Calculated properties

RhNiCu3Al5 (space group P4mm)
functional: r2SCAN
density: 6.344 g/cm³
mean distance to the nearest neighbour: 2.538 Å
lattice constant a: 2.972 Å
lattice constant c: 14.44 Å
mean distance from the Rh site to its 14 nearest neighbours: 2.732 Å